First-principles data

| compound | space group | case | theory | result |
|---|---|---|---|---|
| Pt2PbSi | Pmc21 | - | DFT (LDA) | electronic DOS in a window of about ±0.2 eV centered on the Fermi energy 0.430 states/eV per atom |
| Si2AsP | - | sheet, +2% biaxial strain in its plane | DFT-HSE06 | calculated band gap Eg 2.36 eV |